Simulation summary

formula, symmetry, case, functional, remark, result
Zn3CdMgSe5, R3m, -, r2SCAN meta-GGA, -, cell volume per atom 24.6 Å3/atom
Zn2MgSeTe2, P3m1, +2.4% uniaxial strain along [0001], PET-OMAD-S (machine-learned potential), -, elastic strain energy 3.558 meV atom⁻¹; uniaxial stress σ (positive in tension) 1.736 GPa
HgTe, F-43m, -1% uniaxial strain along [110], PBEsol+D3(BJ), -, elastic strain energy 0.364 meV atom⁻¹; uniaxial stress σ (positive in tension) -0.363 GPa
Fe4Ga3, I4/mmm, on the lattice of Fe4Al3, GGA-PBEsol, without LO-TO splitting, maximum zone-center phonon frequency (no LO-TO splitting) 284 cm^-1
NaAgSe, Cmme, -, r2SCAN meta-GGA, doubtful: it relaxed to a cell whose proportions differ from the given one's by over 8%, ΔHf -0.68 eV per atom
GaInZnS3Te, P1, -, GGA-PBEsol, -, cell volume per atom 24.5 Å3/atom
wurtzite ZnO, P63mc, +5.4% shear strain between [1-100] and [11-20], CHGNet 0.3.0 (machine-learned potential), -, elastic strain energy 3.659 meV atom⁻¹; shear stress 1.812 GPa
ZnCd3Sc2Mg2, P-4m2, -, GGA-PBEsol, -, lowest q = 0 optical phonon frequency ν_opt (minus sign if imaginary) 51.46 cm^-1; phonon contribution to the basal-plane electrical resistivity at 300 K 12.70 μΩ·cm; ρph(300 K) along c 11.57 μΩ·cm; λe-ph 0.229; average distance an electron travels between collisions at 300 K 12.53 nm
WRh3, P63/mmc, -, r2SCAN meta-GGA, -, ΔHf -0.28 eV per atom
Al3Cu4Ir, P3m1, -, r2SCAN meta-GGA, -, calculated density 8.223 g/cm3; ⟨dNN⟩ 2.531 Å; unit cell dimension a 2.742 Å; c 16.35 Å; average distance from the Ir site to its 12 nearest neighbors 2.665 Å
ZnMgKBO3Cl2, R3, -, MS-B86bl, -, hole eff. mass (directional harmonic avg.) 2.794 mₑ; KZn2BO3Cl2–KMg2BO3Cl2 mixing energy (R32 endmembers as reference) -2.560 meV atom⁻¹
LiNaRbSb, R3m, -, WC, doubtful: the gap is so narrow that the bands may be crossed or inverted, calculated lowest direct band-gap energy E_dir 0.178 eV